We ran mTASK on Na2HgSiS2Se2 in Fmm2, No. 42 (remark: doubtful) and found that its reciprocal of the direction-averaged inverse hole effective mass is 1.270 m0.
We ran r2SCAN on Mg2AsN3 in Cmc2_1, No. 36 and found that its reciprocal of the direction-averaged inverse hole effective mass is 1.316 m0.
We ran LDA on the calcium cadmium oxide CaCdO2 in R-3m, No. 166 and found that its reciprocal of the direction-averaged inverse hole effective mass is 0.731 m0, its G_Hill is 61.22 GPa, its VRH Young's modulus is 160.2 GPa, its C11 is 236.7 GPa and its C12 is 101.4 GPa.
When HgAlTeI in P3m1, No. 156 is calculated with BEEF-vdW, the reciprocal of the direction-averaged inverse hole effective mass is 1.023 m0.
When BaSrSbI in R3m, No. 160 is calculated with r2SCAN, the reciprocal of the direction-averaged inverse hole effective mass is 0.680 m0.
When the indium gallium aluminum phosphide In3GaAlP5 in Cm, No. 8 is calculated with r2SCAN, the reciprocal of the direction-averaged inverse hole effective mass is 0.247 m0.
When AsAt3 in R-3, No. 148 is calculated with LDA, the reciprocal of the direction-averaged inverse hole effective mass is 1.107 m0, the G_Hill is 9.74 GPa, the VRH Young's modulus is 24.63 GPa, the C11 is 36.32 GPa and the C12 is 10.23 GPa.
We ran HSE06 on Ga3AlN2P2 in Cmm2, No. 35 (remark: doubtful) and found that its reciprocal of the direction-averaged inverse hole effective mass is 0.358 m0.
We ran r2SCAN on Mg2Y2Cu2AsP3 in Cm, No. 8 and found that its reciprocal of the direction-averaged inverse hole effective mass is 0.298 m0, its maximum zone-centre vibrational frequency of the computational cell is 365.7 cm⁻¹ and its enthalpy of mixing ΔH_mix from the P3m1 end members MgYCuP2 and MgYCuAs2 is 8.680 meV atom⁻¹.
When the barium gallium vanadium oxide Ba2GaVO6 in Fm-3m, No. 225 is calculated with AK13 (remark: doubtful), the reciprocal of the direction-averaged inverse hole effective mass is 1.622 m0.
When Zn3Hg3SeTe5 in Pmm2, No. 25 is calculated with r2SCAN, the reciprocal of the direction-averaged inverse hole effective mass is 0.090 m0.
We ran WC on Lu2SSeH2 in P-3m1 and found that its reciprocal of the direction-averaged inverse hole effective mass is 0.199 m0.
We ran HSE06 on KSeBiS in Cm and found that its reciprocal of the direction-averaged inverse hole effective mass is 0.845 m0 and its maximum zone-centre vibrational frequency of the computational cell is 349.2 cm⁻¹.
We ran r2SCAN on Zn2InPN4 in I-4, No. 82 (remark: doubtful) and found that its reciprocal of the direction-averaged inverse hole effective mass is 0.969 m0.
We ran LDA on the indium selenide InSe3 in P1, No. 1 (remark: doubtful) and found that its reciprocal of the direction-averaged inverse hole effective mass is 0.874 m0.
When the magnesium cadmium zinc oxide MgCd4ZnO6 in Pm, No. 6 is calculated with r2SCAN, the reciprocal of the direction-averaged inverse hole effective mass is 0.618 m0, the maximum zone-centre vibrational frequency of the computational cell is 622.0 cm⁻¹ and the enthalpy of mixing ΔH_mix from the P-4m2 end members Mg5ZnO6 and Cd5ZnO6 is 7.985 meV atom⁻¹.